{"compound": "BiMg2InO6", "space_group": "R3", "method": "HSE06 with spin-orbit coupling where it matters, at 300 K", "conduction-band DOS effective mass from HSE06 [m_0]": 0.35}
{"compound": "Hg5Al2Te8", "space_group": "I-4m2", "method": "HSE06 with spin-orbit coupling where it matters, at 300 K", "conduction-band DOS effective mass from HSE06 [m_0]": 0.09}